DFT results

Crystal & Space group & System & Functional & Remark & Result \\
\hline
orthorhombic La$_2$Au$_3$Cu & Pmm2, no. 25 & neutral La antisite on the Au site (next to 3 Au), 24-atom cell, μ$_i$ = μ$_i$(pure element) & DFT-PBEsol & - & formation energy 1.6 eV \\
monoclinic Rb$_3$As$_2$ & C2/c, no. 15 & - & DFT-HSE06 & - & density of states within about 0.2 eV of the Fermi level 0.912 states/eV per atom \\
tetragonal ordered BaMg$_2$In$_{1.5}$Ga$_{0.5}$ & P$\bar{4}$m2, no. 115 & neutral Mg-site vacancy (site 2 of 3), supercell size: 30 atoms & DFT-r2SCAN & doubtful: the average over energy may be far from the value at the Fermi level itself, and can even change the other way & density of states within about 0.4 eV of the Fermi level 0.523 states/eV per atom \\
tetragonal Ni$_8$Al & I4/mmm, no. 139 & neutral Ni-site vacancy (next to 2 Al and 10 Ni), supercell size: 27 atoms & PBEsol+DMFT & - & largest lasting moment of a d shell in the paramagnet 0.315 μB; largest instantaneous moment of a d shell 1.037 μB \\
rhombohedral In$_6$ReO$_{12}$ & R$\bar{3}$, no. 148 & - & DFT-r2SCAN & - & largest spin moment on one atom 0.524 μB \\
tetragonal Zr$_5$Te$_4$ & I4/m, no. 87 & Pd at the Zr position (12-fold site), 1 out of 15 & DFT-HSE06 & - & density of states within about 0.4 eV of the Fermi level 0.459 states/eV per atom \\
cubic CrFeSi(110) surface & F$\bar{4}$3m, no. 216 & 9.4 Å thick & SevenNet-0 (machine-learned potential) & - & surface energy 1.8 J/m2 \\
tetragonal Ta$_2$MoSi$_2$(100) surface & P4/mbm, no. 127 & 9.8 Å thick & DFT-r2SCAN & - & work function 4.5 eV \\
Ir & I4/mmm & Re substituting for Ir, 1 in 36 & r²SCAN+D3(BJ)-ATM+SOC & - & substitution energy -0.7 eV \\
Ti4NbCo5 & P4/mmm & - & PET-OMat-S (machine-learned potential) & - & volume 13 Å³/atom \\
rhombohedral Y$_8$Ge$_3$TeSe$_4$ & R$\bar{3}$m, no. 166 & Br at the Se position (site 1 of 2), 1 out of 8 & DFT-r2SCAN & - & density of states within about 0.4 eV of the Fermi level 0.279 states/eV per atom \\
hexagonal Sc$_{10}$Sn$_3$Sb$_3$ & P$\bar{6}$2m, no. 189 & neutral Sc antisite on the Sn site, supercell size: 32 atoms & DFT-HSE06 & - & density of states within about 0.4 eV of the Fermi level 0.650 states/eV per atom \\
monoclinic FrCdI$_3$(001) surface & C2/m, no. 12 & 18.2 Å thick & r²SCAN+D3(BJ)-ATM & - & ionization potential 6.0 eV \\
YMnPdSi$_2$ & - & film, in (100) orientation,, thickness of about 8 Å, with substitution of the outermost Mn by Cu & DFT (LDA) & - & magnetic moment 0.3 μB/atom \\
ZrMoTe4 & Cm & sheet, 2 layers & v2-sregTM & - & work function 5.3 eV \\
Sb$_2$STe$_2$ & - & As at the Te position (site 1 of 4) in a sheet, 1 out of 8 & LAK & doubtful & work function 5.6 eV \\